GGA-PBEsol gives Sc2InHf2N5 in No. 166 (at 12 GPa) a DOS near EF (about ±0.2 eV) of 0.051 states/eV per atom.
RPBE+U predicts that GeSiO4 in Cmmm has a cell volume per atom of 9.1 Å^3/atom.
PET-OMAD-S (machine-learned potential) predicts that Hf5NbC6 in C2/m (-1.2% biaxial strain in the (001) plane) has a cell volume per atom of 11.8 Å^3/atom.
PET-MAD-S 1.6 (machine-learned potential) predicts that Pb3ZrF10 in No. 47 has a formation energy of -3.05 eV per atom.